As2SSe2 (R-3m), +3% biaxial strain in the (0001) plane by DFT (LDA) (remark: doubtful: the gap is so narrow that the bands may be crossed or inverted) -> computed minimum vertical band gap 0.141 eV
tetragonal Mg3RhAg2 intermetallic (P4/mmm) by DFT-r2SCAN -> out-of-plane (c-axis) ρλ product 12.29 10⁻¹⁶ Ω m²
cubic barium scandium titanium oxide (Ba2ScTiO6) (Fm-3m) by DFT (LDA) -> bulk elastic modulus 165 GPa
orthorhombic YSbO4 (Cmmm) by DFT-HSE06 (remark: doubtful: it includes the strain energy of another functional's geometry) -> formation enthalpy -2.44 eV/atom
tetragonal CuZnHgBS4 (I-4) by DFT (LDA) -> formation enthalpy -0.58 eV/atom
chalcopyrite cadmium silicon arsenide (I-42d) by DFT-r2SCAN -> calculated density 5.029 g/cm³, mean nearest-neighbour distance 2.437 Å, unit-cell parameter a 5.920 Å, c 10.94 Å, mean Cd–neighbor distance (4 nearest neighbors) 2.650 Å; vs observed: density = 5.12 g/cm³ (chalcopyrite, from lattice constants), a = 5.884, c = 10.882 Å (chalcopyrite, 298 K)
Cd2Mg3STe4 (R3m) by optPBE-vdW -> formation enthalpy -0.78 eV/atom
cubic RhRuAl2 intermetallic (Fm-3m) by BEEF-vdW -> formation enthalpy -0.93 eV/atom
rhombohedral zirconium silicide (Zr5Si) (R32) by DFT-PBEsol -> volume per atom 20.6 Å3/atom
CsKNa2Se2 (P4mm), on the lattice of CsKNa2S2 by DFT-HSE06 -> computed minimum vertical band gap 3.350 eV
tetragonal rubidium sodium tantalum selenide (RbNa2TaSe4) (I-42m), external pressure of 4 GPa by DFT-r2SCAN (remark: without LO-TO splitting) -> top zone-centre optical mode 287 cm⁻¹
hexagonal SrZnOTe (P6_3mc) by PET-OMAD-S (machine-learned potential) (remark: without LO-TO splitting) -> top zone-centre optical mode 557 cm⁻¹